First-principles data

We ran PBEsol on Rh2BaO6 [P-31m] (on the lattice of CaRh2O6) and found that its average nearest-neighbor distance is 1.968 Å and its ⟨dNN⟩ (Ba site, 6-fold coordination) is 2.467 Å.

We ran r²SCAN on wolframite-type gallium orthotantalate (+1% uniaxial strain along [100], other dimensions held) and found that its average nearest-neighbor distance is 1.933 Å, its d_min(Ga–first shell) is 1.961 Å and its distance from gallium to the furthest atom in its first coordination sphere is 2.051 Å.

We ran r²SCAN on LuO2 [P-1] (on the lattice of LaO2) and found that its average nearest-neighbor distance is 2.038 Å and its average distance from the Lu site to its first coordination shell is 2.576 Å.

When ordered In0.6Al0.4As [Imm2] (on the lattice of In3Al2P5) is calculated with r²SCAN, the average nearest-neighbor distance is 2.428 Å and the ⟨dNN⟩ (As site, 4-fold coordination) is 2.483 Å.

We ran PBEsol on NbAlCa2O6 [I4/m] (on the lattice of Sr2AlNbO6) and found that its average nearest-neighbor distance is 2.049 Å and its ⟨dNN⟩ (Ca site, 12-fold coordination) is 2.755 Å.

We ran r²SCAN on VTiGe [P4/nmm] (+2.4% shear strain between [001] and [110]) and found that its average nearest-neighbor distance is 2.561 Å, its d_min(V–first shell) is 2.515 Å and its distance from vanadium to the furthest atom in its first coordination sphere is 2.590 Å.

When Y4CdSe7 [Cm] (on the lattice of MgY4Se7) is calculated with PBEsol, the average nearest-neighbor distance is 2.775 Å and the ⟨dNN⟩ (Cd site, 6-fold coordination) is 2.788 Å.

When face-centered cubic iridium (-2.25% uniaxial strain along [111], other dimensions held) is calculated with r²SCAN, the average nearest-neighbor distance is 2.678 Å, the d_min(Ir–first shell) is 2.678 Å and the distance from iridium to the furthest atom in its first coordination sphere is 2.719 Å.

When NbZrTa2Si2 [Fmm2] (on the lattice of HfZrTa2Si2) is calculated with r²SCAN, the average nearest-neighbor distance is 2.658 Å and the ⟨dNN⟩ (Nb site, 15-fold coordination) is 3.091 Å.

We ran PBEsol on Au4Al [C2/m] (on the lattice of Zn4Al) and found that its average nearest-neighbor distance is 2.585 Å and its ⟨dNN⟩ (Au site, 12-fold coordination) is 2.759 Å.

When ordered BeHg2Te0.5Se2.5 [Cm] (-4.5% biaxial strain in the (001) plane, other dimensions held) is calculated with HSE06, the average nearest-neighbor distance is 2.317 Å, the d_min(Te–first shell) is 2.365 Å and the distance from tellurium to the furthest atom in its first coordination sphere is 2.718 Å.

We ran r²SCAN on HgK2SiSe4 [I-42m] (+2.4% uniaxial strain along [001], other dimensions held) and found that its average nearest-neighbor distance is 2.624 Å, its d_min(K–first shell) is 3.348 Å and its distance from potassium to the furthest atom in its first coordination sphere is 4.014 Å.

When CuAl7 [P4/mmm] (on the lattice of AgAl7) is calculated with r²SCAN, the average nearest-neighbor distance is 2.800 Å and the ⟨dNN⟩ (Cu site, 12-fold coordination) is 2.804 Å.

When Li2SrSiTe4 [I-42m] (+2.4% biaxial strain in the (001) plane, other dimensions held) is calculated with HSE06, the average nearest-neighbor distance is 2.733 Å, the d_min(Sr–first shell) is 3.541 Å and the distance from strontium to the furthest atom in its first coordination sphere is 3.631 Å.

We ran r²SCAN on CaBa2Se3 [P-3m1] (on the lattice of Ba2CaTe3) and found that its average nearest-neighbor distance is 3.390 Å and its ⟨dNN⟩ (Se site, 6-fold coordination) is 3.422 Å.

We ran r²SCAN on SnAg5 [P-62m] (+2% biaxial strain in the (0001) plane, other dimensions held) and found that its average nearest-neighbor distance is 2.977 Å, its d_min(Ag–first shell) is 2.975 Å and its distance from silver to the furthest atom in its first coordination sphere is 3.042 Å.

We ran r²SCAN on CoBi2O6 [P-31m] (remark: doubtful: two programs disagree under PBEsol) and found that its average nearest-neighbor distance is 2.119 Å, its d_min(O–first shell) is 2.115 Å and its distance from oxygen to the furthest atom in its first coordination sphere is 2.131 Å.

When NbSrSbO6 [Cm] (on the lattice of BaNbSbO6) is calculated with r²SCAN, the average nearest-neighbor distance is 1.980 Å and the ⟨dNN⟩ (Sr site, 6-fold coordination) is 2.634 Å.

We ran r²SCAN on Ir2MoTa [I-4m2] (on the lattice of TaFeIr2) and found that its average nearest-neighbor distance is 2.687 Å and its ⟨dNN⟩ (Mo site, 12-fold coordination) is 2.745 Å.

We ran r²SCAN on AlGa4In2P7 [Imm2] (+2% uniaxial strain along [100], other dimensions held) and found that its average nearest-neighbor distance is 2.419 Å, its d_min(Ga–first shell) is 2.388 Å and its distance from gallium to the furthest atom in its first coordination sphere is 2.408 Å.

When magnesium monosulfide [I-4m2] (on the lattice of MnS) is calculated with PBEsol, the average nearest-neighbor distance is 2.320 Å and the ⟨dNN⟩ (Mg site, 4-fold coordination) is 2.320 Å.

When ordered PbSbO2Br0.5Cl0.5 [Amm2] (+1.6% uniaxial strain along [001], other dimensions held) is calculated with r²SCAN, the average nearest-neighbor distance is 2.412 Å, the d_min(Cl–first shell) is 3.178 Å and the distance from chlorine to the furthest atom in its first coordination sphere is 3.822 Å.

When V5Hf [Cmmm] (on the lattice of NbV5) is calculated with PBEsol, the average nearest-neighbor distance is 2.503 Å and the ⟨dNN⟩ (Hf site, 14-fold coordination) is 2.837 Å.

When Ag2ZnGeTe4 [I-4] (+2.4% shear strain between [100] and [001]) is calculated with r²SCAN, the average nearest-neighbor distance is 2.665 Å, the d_min(Zn–first shell) is 2.637 Å and the distance from zinc to the furthest atom in its first coordination sphere is 2.655 Å.

When TiNb2Mg2 [I4/mmm] (on the lattice of Mg2Hf2Ti) is calculated with r²SCAN, the average nearest-neighbor distance is 2.983 Å and the ⟨dNN⟩ (Nb site, 12-fold coordination) is 3.066 Å.

We ran HSE06 on ordered Mg0.5Zn0.5S [I-42d] (+3% uniaxial strain along [110], other dimensions held) and found that its average nearest-neighbor distance is 2.396 Å, its d_min(S–first shell) is 2.374 Å and its distance from sulfur to the furthest atom in its first coordination sphere is 2.480 Å.

When Hf2SSe2Te [P3m1] (on the lattice of Ge2SSe2Te) is calculated with r2SCAN+rVV10, the average nearest-neighbor distance is 2.621 Å and the average distance from the Hf site to its first coordination shell is 2.587 Å.

We ran r²SCAN on ordered In0.5Al0.5Sb [P-4m2] (+2% biaxial strain in the (001) plane, other dimensions held) and found that its average nearest-neighbor distance is 2.764 Å, its d_min(Al–first shell) is 2.734 Å and its distance from aluminum to the furthest atom in its first coordination sphere is 2.734 Å.

When Sc2Se [P4/nmm] (on the lattice of Sc2S) is calculated with PBEsol, the average nearest-neighbor distance is 2.653 Å and the ⟨dNN⟩ (Se site, 6-fold coordination) is 2.684 Å.

When PbNi2Ti [Fm-3m] (on the lattice of TiNi2Sn) is calculated with r²SCAN, the average nearest-neighbor distance is 2.627 Å and the ⟨dNN⟩ (Pb site, 8-fold coordination) is 2.627 Å.

We ran r²SCAN on Sc2Si [Cmcm] (on the lattice of Y2Si) and found that its average nearest-neighbor distance is 2.908 Å and its average distance from the Sc site to its first coordination shell is 3.281 Å.

We ran r²SCAN on InSbF6 [C2/m] (+0.75% shear strain between [100] and [010]) and found that its average nearest-neighbor distance is 2.097 Å, its d_min(Sb–first shell) is 2.190 Å and its distance from antimony to the furthest atom in its first coordination sphere is 2.198 Å.